{"formula": "BN", "sg": "F-43m", "case": "interstitial Cu, charge +1, no free-carrier scattering, 1e20 defects/cm³, 300 K, relaxation-time approximation", "xc": "r²SCAN + T-matrix and Boltzmann transport", "remark": "this method missed its lab check on dopants that give free carriers; the defect's scattering is probably a little low; may not be converged in the phonon mesh", "frequency below which phonons contribute 50% of κ_L [THz]": 11, "phonon MFP Λ at κ_cum/κ_L = 50% [nm]": 75}
{"formula": "3C-SiC", "sg": "F-43m", "case": "Ta on C's site, charge +1, Ta relaxed off the site, no free-carrier scattering, 1e20 defects/cm³, 300 K, relaxation-time approximation", "xc": "HSE06 (partly with r²SCAN force constants) + T-matrix and Boltzmann transport", "remark": "the same calculation in r2SCAN missed its lab check on dopants that give free carriers; the defect's scattering is probably a little low; may not be converged in the phonon mesh; from a small supercell, whose images affect the defect strongly", "frequency below which phonons contribute 50% of κ_L [THz]": 1.9, "phonon MFP Λ at κ_cum/κ_L = 50% [nm]": 880}
{"formula": "zinc-blende AlAs", "sg": "F-43m", "case": "Mo on Al's site, charge +1, 2 unpaired electrons, no free-carrier scattering, 1e20 defects/cm³, 300 K, relaxation-time approximation", "xc": "r²SCAN + T-matrix and Boltzmann transport", "remark": "this method missed its lab check on dopants that give free carriers; the defect's scattering is probably a little low; leaves out scattering by the defect's spin or reorientation", "frequency below which phonons contribute 50% of κ_L [THz]": 1.7, "phonon MFP Λ at κ_cum/κ_L = 50% [nm]": 230}
{"formula": "zinc-blende GeSi", "sg": "F-43m", "case": "Se on Ge's site, ordered model, charge +2, no free-carrier scattering, 1e20 defects/cm³, 300 K, relaxation-time approximation", "xc": "PBEsol (partly with r²SCAN force constants) + T-matrix and Boltzmann transport", "remark": "the same calculation in r2SCAN missed its lab check on dopants that give free carriers; from a small supercell, whose images affect the defect strongly; the real, disordered material conducts heat much less well", "frequency below which phonons contribute 50% of κ_L [THz]": 1.8, "phonon MFP Λ at κ_cum/κ_L = 50% [nm]": 830}
{"formula": "zinc-blende boron phosphide", "sg": "F-43m", "case": "point defect Cu_i, defect charge +1, conc. 1E20 cm-3, temp. 300 K, relaxation-time approx., w/o free-carrier scattering", "xc": "PBEsol (partly with r²SCAN force constants) + T-matrix and Boltzmann transport", "remark": "the same calculation in r2SCAN missed its lab check on dopants that give free carriers", "frequency below which phonons contribute 50% of κ_L [THz]": 5.9, "phonon MFP Λ at κ_cum/κ_L = 50% [nm]": 120}
{"formula": "zinc oxide (ZnO)", "case": "point defect In_Zn, defect charge +1, conc. 1E20 cm-3, temp. 300 K, relaxation-time approx., w/o free-carrier scattering", "xc": "PBEsol (partly with r²SCAN force constants) + T-matrix and Boltzmann transport", "remark": "the same calculation in r2SCAN missed its lab check on dopants that give free carriers; the defect's scattering is probably a little low", "frequency below which phonons contribute 50% of κ_L [THz]": 1.9, "phonon MFP Λ at κ_cum/κ_L = 50% [nm]": 110}
{"formula": "germanium (Ge)", "case": "substitutional vanadium, RTA at 300 K, q = -1, S = 2/2, n_def = 1×10²⁰ cm⁻³, without phonon–carrier scattering", "xc": "r²SCAN + T-matrix and Boltzmann transport", "remark": "this method missed its lab check on dopants that give free carriers; leaves out scattering by the defect's spin or reorientation", "frequency below which phonons contribute 50% of κ_L [THz]": 1.1, "phonon MFP Λ at κ_cum/κ_L = 50% [nm]": 470}
{"formula": "gallium antimonide (GaSb)", "case": "point defect C_Sb, defect charge -1, conc. 1E20 cm-3, temp. 300 K, relaxation-time approx., w/o free-carrier scattering", "xc": "PBEsol (partly with r²SCAN force constants) + T-matrix and Boltzmann transport", "remark": "the same calculation in r2SCAN missed its lab check on dopants that give free carriers; the defect's scattering is probably a little low; the host's gap nearly or wholly closes in this functional", "frequency below which phonons contribute 50% of κ_L [THz]": 0.96, "phonon MFP Λ at κ_cum/κ_L = 50% [nm]": 450}
{"formula": "zinc-blende aluminum phosphide", "case": "point defect As_P, neutral defects, 1 × 10²⁰ cm⁻³, 300 K, RTA", "xc": "r²SCAN + T-matrix and Boltzmann transport", "remark": "this method missed its lab check", "frequency below which phonons contribute 50% of κ_L [THz]": 2.7, "phonon MFP Λ at κ_cum/κ_L = 50% [nm]": 120}
{"formula": "zinc-blende InP", "sg": "F-43m", "case": "interstitial F, charge -1, no free-carrier scattering, 1e20 defects/cm³, 300 K, relaxation-time approximation", "xc": "r²SCAN + T-matrix and Boltzmann transport", "remark": "this method missed its lab check on dopants that give free carriers; the defect's scattering is probably a little low", "frequency below which phonons contribute 50% of κ_L [THz]": 1.3, "phonon MFP Λ at κ_cum/κ_L = 50% [nm]": 450}
{"formula": "corundum (aluminium oxide)", "case": "Bi replacing Al, BTE-RTA at 300 K, neutral defect density of 1e20 cm^-3", "xc": "r²SCAN + T-matrix and Boltzmann transport", "remark": "this method missed its lab check; may not be converged in the phonon mesh", "frequency below which phonons contribute 50% of κ_L [THz]": 5.5, "phonon MFP Λ at κ_cum/κ_L = 50% [nm]": 27}
{"formula": "rhombohedral indium gallium zinc oxide (ZnInGaO4)", "sg": "R3m", "case": "oxygen monovacancy (V_O), ordered configuration, O site (1 Ga, 3 Zn neighbors), charge state q = 0, n_def = 1 × 10²⁰ cm⁻³, T = 300 K, BTE-RTA", "xc": "HSE06 (partly with r²SCAN force constants) + T-matrix and Boltzmann transport", "remark": "the same calculation in r2SCAN missed its lab check; the real, disordered material conducts heat much less well; a lower structure may have been missed; this charge state may not be the stable one", "frequency below which phonons contribute 50% of κ_L [THz]": 1.4, "phonon MFP Λ at κ_cum/κ_L = 50% [nm]": 210}